First-principles data

Task: estimate the DFT (PBEsol) result for the band of the symmetric Ga-O stretch of OH bonded to Ga (mixed with the Ga-O stretch of O bonded to Ga and Si; one mode per cell) at the reacting site before the step Ga-O-H* + HfCl4 → Ga-O-HfCl3* + HCl (earlier: GaMe3 binds at O-H and loses Me as CH4, then H2O replaces the grafted group's Me with OH, releasing CH4 (twice)) on hydroxylated α-cristobalite SiO2(101) (single silanols, 4.9 OH/nm²) (1.6 nm² cell) (remark: such values missed their lab check in r2SCAN+rVV10; another conformer than in r2SCAN+rVV10; less sure, as it couples to atoms that were held).
Answer: ν̃_harm 574 1/cm

Task: estimate the ωB97M-V/C-PCM//B3LYP-D4 result for acidic Ga–N hydrolysis (cluster: GaF2(H2O)-NHGa(OH)2(H2O), model for: GaN, etchant: aq. H3O⁺) (3 further explicit waters, etchant at 1 mol/L, hydrolysis) (remark: this method missed its lab check; includes the metal's uptake of water; the metal may hold too few waters; forms with a further bridge, which can be much lower, were left out).
Answer: free energy of the pre-reaction complex with respect to the isolated reactants at 25 °C -36.7 kJ mol⁻¹, Gibbs energy of the transition state relative to the separated reactants (Ga-N breaking and H transfer, 25 °C) 48.8 kJ mol⁻¹ and G_rel of the product complex (25 °C, reference: infinitely separated reactants) -60.5 kJ mol⁻¹